Computed values

Task: estimate the PBEsol result for hexagonal InScN2 (#187) (remark: doubtful: the gap is so narrow that the bands may be inverted).
Answer: electron effective mass m* 0.11 mₑ